When C-site N at the C-core Frank partial dislocation of vacancy character in SiC (silicon carbide) (space group P6₃mc, #186) (4H, 1/4[0001] Burgers vector, ⟨11-20⟩ line, (0001) fault, lowest core configuration found, one defect per 12.3 Å of dislocation line) is calculated with dielectric-dependent r2SCAN hybrid on r2SCAN geometries (remark: the same calculation in r2SCAN missed its lab check in Si), the binding energy to the dislocation in charge state +1 (positive = attractive) is 0.85 eV.
We ran HSE06 on r2SCAN geometries on O_i at the 30° As-core Shockley partial in GaAs (gallium arsenide) (space group F-43m, #216) (Burgers vector 1/6⟨112⟩, line along ⟨110⟩, glide plane (111), core structure: glide set, with its core atoms paired along the line, one defect per 16.0 Å of line) (remark: the same calculation in r2SCAN missed its lab check in Si) and found that its binding energy to the dislocation in charge state 0 (positive = attractive) is 0.83 eV and its binding energy to the dislocation in charge state -2 (positive = attractive) is 1.78 eV.
We ran dielectric-dependent r2SCAN hybrid on r2SCAN geometries on Ca_i at the core of the undissociated 60° dislocation in Si (silicon) (space group Fd-3m, #227) (Burgers vector 1/2⟨110⟩, line along ⟨110⟩, glide plane (111), core structure: glide set, with a 5/7 ring and its core atoms paired along the line, one defect per 15.4 Å of line) (remark: the same calculation in r2SCAN missed its lab check) and found that its binding energy to the dislocation in charge state +2 (positive = attractive) is 2.93 eV.